DFT results

Si(100)-2×1 saturated with one NH2 and one H per dimer (NH2 groups aligned on one side of the row), loss peak (mostly the symmetric N-H stretch of NH2 bonded to Si) in the infrared difference spectrum (after less before, reacting groups only, field normal to the surface, 20 cm-1 line width) of the step N-H* + MoO2Cl2 → N-MoO2Cl* + HCl, cell covering 1.2 square nanometres by r2SCAN+rVV10 (remark: not checked against measurements; this method's intensities are noisy on Si and Ge, and weak ones by twofold or more; the product may have lower forms) → IR int. loss (normalized per cell, height-matched single line) 10 km/mol
hydroxylated monoclinic HfO2(001), with 7.6 bridging OH per nm², loss peak (mostly the bend of OH bonded to two Hf) in the infrared difference spectrum (after less before, reacting groups only, field normal to the surface, 20 cm-1 line width) of the step O-H* + SiMe3(NMe2) → O-SiMe3* + HNMe2, 1.1 nm² cell by r2SCAN+rVV10 (remark: not checked against measurements; the product may have lower forms) → IR int. loss (normalized per cell, height-matched single line) 1.4 km/mol
α-cristobalite SiO2(101) with 4.9 single silanols per nm², loss peak (mostly the O-H stretch of weakly hydrogen-bonded OH bonded to Si) in the infrared difference spectrum (after less before, reacting groups only, field normal to the surface, 20 cm-1 line width) of the step O-HfCl3* + H2O → O-HfCl2(OH)* + HCl (earlier: HfCl4 binds at O-H and loses Cl as HCl), 1.6 nm² cell by r2SCAN+rVV10 (remark: not checked against measurements; the product may have lower forms) → IR int. loss (normalized per cell, height-matched single line) 78 km/mol
hydroxylated α-Al2O3(0001) surface with 15.3 bridging OH groups per nm², loss peak (mostly the O-H stretch of hydrogen-bonded OH bonded to two Al; the lower in wavenumber of 2 such) in the infrared difference spectrum (after less before, reacting groups only, field normal to the surface, 20 cm-1 line width) of the step O-H* + O-MoF5* → (O)2MoF4* + HF (earlier: MoF6 binds at O-H and loses F as HF), cell covering 1.4 square nanometres by r2SCAN+rVV10 (remark: not checked against measurements; the product may have lower forms) → IR int. loss (normalized per cell, height-matched single line) 52 km/mol
β-Si3N4(0001) with 6.0 NH2 and 6.0 NH per nm², loss peak (mostly the scissor of NH2 bonded to Si) in the infrared difference spectrum (after less before, reacting groups only, field normal to the surface, 20 cm-1 line width) of the step N-H* + SiMe3(NMe2) → N-SiMe2(NMe2)* + CH4, 1.5 nm² cell by r2SCAN+rVV10 (remark: not checked against measurements; the product may have lower forms) → IR int. loss (normalized per cell, height-matched single line) 71 km/mol